the reaction CH2C(O)CCHCHC* → CHC(O)CCHCHC* + H* on Pt(111) by rev-vdW-DF2 => stretched C-H bond length in the TS geometry (bond breaking) 1.52 angstrom, magnitude of the TS imaginary frequency with the slab atoms held fixed 748 cm-1, net charge on the adsorbate at the saddle point (Bader partitioning) -0.27 e, change in forward activation energy on including zero-point energy -0.14 eV
reaction Ir(EtCp)(chd)* → Ir(cyclo[C(CHCH3)CHCHCHCH])(chd)* + H* on Ir(211) precovered with 7.7 CO per nm², 1.82 nm² cell, chd: 1,3-cyclohexadiene by rev-vdW-DF2 (remark: the barrier may be far too high, as the path may not begin at the reactant's lowest pose) => stretched C-H bond length in the TS geometry (bond breaking) 1.71 angstrom, magnitude of the TS imaginary frequency with the slab atoms held fixed 623 cm-1, net charge on the adsorbate at the saddle point (Bader partitioning) 0.41 e, change in forward activation energy on including zero-point energy -0.10 eV
bond scission step c-[CCHCHCHCH]* → c-[CCCHCHCH]* + H* on the Sc/Si termination of ScSi(010) (lattice constants c < a < b) by rev-vdW-DF2 => stretched C-H bond length in the TS geometry (bond breaking) 1.82 angstrom, magnitude of the TS imaginary frequency with the slab atoms held fixed 730 cm-1, net charge on the adsorbate at the saddle point (Bader partitioning) -2.32 e, change in forward activation energy on including zero-point energy -0.24 eV
N(CH$_{3}$)$_{2}$(ads) → CH$_{3}$NCH$_{2}$(ads) + H(ads) on RuAl(110) with mixed Al/Ru termination by rev-vdW-DF2 => stretched C-H bond length in the TS geometry (bond breaking) 1.50 angstrom, magnitude of the TS imaginary frequency with the slab atoms held fixed 811 cm-1, net charge on the adsorbate at the saddle point (Bader partitioning) -0.78 e, change in forward activation energy on including zero-point energy -0.12 eV
surface step Rh(acac)3* → Rh(CH$_{3}$C(O)CHC(CH$_{2}$)O)(acac)2* + H* on a slab of Rh(211) carrying 5.6 preadsorbed NH per nm², 1.78 nm² cell, acac: acetylacetonate by rev-vdW-DF2 => stretched C-H bond length in the TS geometry (bond breaking) 1.45 angstrom, magnitude of the TS imaginary frequency with the slab atoms held fixed 844 cm-1, net charge on the adsorbate at the saddle point (Bader partitioning) -0.25 e, change in forward activation energy on including zero-point energy -0.15 eV
CH$_{3}$CH(CH$_{3}$)OH(ads) → CH$_{3}$C(CH$_{3}$)OH(ads) + H(ads) on acetylacetonate-covered Ru(0001) (2.5 ligands/nm²), 1.59 nm² cell, acac: acetylacetonate by rev-vdW-DF2 (remark: the barrier may be too high, as the path starts above the reactants' lowest state) => stretched C-H bond length in the TS geometry (bond breaking) 1.54 angstrom, magnitude of the TS imaginary frequency with the slab atoms held fixed 965 cm-1, net charge on the adsorbate at the saddle point (Bader partitioning) -0.13 e, change in forward activation energy on including zero-point energy -0.21 eV
reaction Ti(Cp)* → Ti(cyclo[CCHCHCHCH])* + H* on Si/Ti-terminated Ti5Si3(0001) by rev-vdW-DF2 => stretched C-H bond length in the TS geometry (bond breaking) 1.52 angstrom, magnitude of the TS imaginary frequency with the slab atoms held fixed 1203 cm-1, change in forward activation energy on including zero-point energy -0.18 eV
the reaction CH3NC(CH3)NCH2* → CH3NC(CH3)NCH* + H* on Co/Si-terminated CoSi2(110) by rev-vdW-DF2 => stretched C-H bond length in the TS geometry (bond breaking) 1.69 angstrom, magnitude of the TS imaginary frequency with the slab atoms held fixed 881 cm-1, net charge on the adsorbate at the saddle point (Bader partitioning) -1.37 e, change in forward activation energy on including zero-point energy -0.18 eV
reaction CH$_{3}$CHCH$_{2}$* → CH$_{3}$CHCH* + H* on Al-terminated D023-ZrAl$_{3}$(110) by rev-vdW-DF2 => stretched C-H bond length in the TS geometry (bond breaking) 1.55 angstrom, magnitude of the TS imaginary frequency with the slab atoms held fixed 653 cm-1, net charge on the adsorbate at the saddle point (Bader partitioning) -1.48 e, change in forward activation energy on including zero-point energy -0.17 eV
CH$_{3}$C(CH)CH* → CH$_{3}$C(C)CH* + H* on Al/Cu-terminated θ-CuAl$_{2}$(101) by rev-vdW-DF2 => stretched C-H bond length in the TS geometry (bond breaking) 1.63 angstrom, magnitude of the TS imaginary frequency with the slab atoms held fixed 1075 cm-1, net charge on the adsorbate at the saddle point (Bader partitioning) -2.64 e, change in forward activation energy on including zero-point energy -0.20 eV
the reaction Ni(CH2CHCH2)2* → Ni(CH2CHCH2)(CH2CHCH)* + H* on Si-terminated NiSi2(111) precovered with 2.6 N(CH3)2 per nm², 1.15 nm² cell by rev-vdW-DF2 => stretched C-H bond length in the TS geometry (bond breaking) 1.59 angstrom, magnitude of the TS imaginary frequency with the slab atoms held fixed 809 cm-1, net charge on the adsorbate at the saddle point (Bader partitioning) -1.84 e, change in forward activation energy on including zero-point energy -0.20 eV
CH$_{3}$* → CH$_{2}$* + H*, Al/Cu-terminated η2-CuAl(001), axes b < c < a by rev-vdW-DF2 => stretched C-H bond length in the TS geometry (bond breaking) 1.62 angstrom, magnitude of the TS imaginary frequency with the slab atoms held fixed 1244 cm-1, net charge on the adsorbate at the saddle point (Bader partitioning) -1.24 e, change in forward activation energy on including zero-point energy -0.17 eV
CH$_{4}$(ads) → CH$_{3}$(ads) + H(ads) on Si-terminated IrSi(011), axes b < a < c, at an F precoverage of 10.2 nm⁻², slab cell with a surface area of 1.57 nm² by rev-vdW-DF2 (remark: the layer has a lower arrangement that the search missed; the surface itself rearranges; the layer rearranges into a lower form than its reference; the search may have missed a lower arrangement of the layer; may include a further rebuilding of the surface; a reactant or product has no intact minimum) => stretched C-H bond length in the TS geometry (bond breaking) 1.75 angstrom, magnitude of the TS imaginary frequency with the slab atoms held fixed 569 cm-1, net charge on the adsorbate at the saddle point (Bader partitioning) 0.11 e
elementary step CH$_{3}$CCHCCH$_{3}$* + * → CH$_{3}$CCHCCH$_{2}$* + H* on Ni$_{2}$Al$_{3}$(10$\bar{1}$1) with Al termination by rev-vdW-DF2 => stretched C-H bond length in the TS geometry (bond breaking) 1.69 angstrom, magnitude of the TS imaginary frequency with the slab atoms held fixed 741 cm-1, net charge on the adsorbate at the saddle point (Bader partitioning) -2.28 e, change in forward activation energy on including zero-point energy -0.15 eV
the reaction CH3CH(CH3)NCHCHNC(CH3)CH3* → CH3CH(CH3)NCHCHNC(CH2)CH3* + H* on Ni/Si-terminated NiSi(010) (axes b < a < c) by rev-vdW-DF2 => stretched C-H bond length in the TS geometry (bond breaking) 1.73 angstrom, magnitude of the TS imaginary frequency with the slab atoms held fixed 861 cm-1, net charge on the adsorbate at the saddle point (Bader partitioning) -2.11 e, change in forward activation energy on including zero-point energy -0.14 eV
Ti(CH$_{3}$)Cl$_{3}$* dissociation to Ti(CH$_{2}$)Cl$_{3}$* + H* over Cl-precovered (10.3 nm⁻²), Si-terminated C54-TiSi$_{2}$(111), slab cell with a surface area of 1.36 nm² by rev-vdW-DF2 (remark: the layer has a lower arrangement that the search missed; the surface itself rearranges; counts from the reactant's rearranged layer; the top may be too high, as its layer is in a higher form than the reactant's; may include a further rebuilding of the surface) => stretched C-H bond length in the TS geometry (bond breaking) 1.54 angstrom, magnitude of the TS imaginary frequency with the slab atoms held fixed 1164 cm-1, net charge on the adsorbate at the saddle point (Bader partitioning) -0.61 e, change in forward activation energy on including zero-point energy -0.13 eV
the reaction CH3NC(CH3)N* → CH3NC(CH2)N* + H* on Al-terminated NiAl(100) by rev-vdW-DF2 => stretched C-H bond length in the TS geometry (bond breaking) 1.76 angstrom, magnitude of the TS imaginary frequency with the slab atoms held fixed 688 cm-1, net charge on the adsorbate at the saddle point (Bader partitioning) -2.43 e, change in forward activation energy on including zero-point energy -0.18 eV
chd* → cyclo[CH$_{2}$CHCHCHCHCH]* + H* on the (110) facet of Mo precovered with 10.7 O per square nanometre, 1.12 nm² cell, chd: 1,3-cyclohexadiene by rev-vdW-DF2 (remark: the layer has a lower arrangement that the search missed; the layer rearranges into a higher form than its reference, and a lower one may exist) => stretched C-H bond length in the TS geometry (bond breaking) 1.56 angstrom, magnitude of the TS imaginary frequency with the slab atoms held fixed 694 cm-1, net charge on the adsorbate at the saddle point (Bader partitioning) -0.62 e, change in forward activation energy on including zero-point energy -0.14 eV
dissociation of adsorbed CHCHCHCHCCH into adsorbed CHCCHCHCHC and H on Cu(111) by rev-vdW-DF2 => stretched C-H bond length in the TS geometry (bond breaking) 1.80 angstrom, magnitude of the TS imaginary frequency with the slab atoms held fixed 662 cm-1, net charge on the adsorbate at the saddle point (Bader partitioning) -1.20 e, change in forward activation energy on including zero-point energy -0.10 eV